First-principles data

We ran GAM on the point defect Pt_Cu in monoclinic CoAu2CuSn4 [No. 10] (1 in 4) and found that its density of states within about 0.4 eV of the Fermi level is 0.492 states/eV per atom.